Simulation summary

| crystal | space group | case | functional | remark | result |
|---|---|---|---|---|---|
| ordered Hf0.5Zr0.5O2 | Pc | complex of a Ga dopant on a Hf site and an O-site vacancy, on the O site with 2 Hf + 1 Zr neighbours at a mean 2.11 Å, net spin 0 μB at charge -1 and 1 μB at charge -2 | DD-r2SCAN | - | mass-weighted lattice relaxation ΔQ between the -1 and -2 charge states 4.77 amu^½ Å; largest atomic displacement between the -1 and -2 charge states 0.48 angstrom |
| 4H-silicon carbide | - | complex of antisite C on the Si sublattice and the C self-interstitial, in its lowest form at each charge | r2SCAN meta-GGA | the spin is unsure; not checked against measurements | minimum principal component of the elastic dipole tensor for q = 0 (positive = expansive) -11.0 eV; middle principal value of the elastic dipole tensor P_ij at q = 0 (positive = expands the crystal) -4.4 eV; largest principal value of the elastic dipole tensor in charge state 0 (positive for lattice expansion) 21.6 eV |